Calculated properties

When Zr3Zn3C [Fd-3m] is calculated with r2SCAN, the reflectance dip wavelength is 440 nm and the reflectivity at the dip is 39 %.